First-principles data

r2SCAN+rVV10 gives halite-type AlN with erbium replacing 25% of the host cations (stress-free, one quasi-random Al36Er12N48 cell) a volume per cation site of 20.03 Å³.

r2SCAN+rVV10 gives charge-compensated Pb-doped HfO$_{2}$, space group Pbcn (No. 60), 3.12% cation-site doping, 1.56% of O sites vacant (stress-free, one quasi-random Hf31PbO63 cell) a volume per cation site of 36.50 Å³.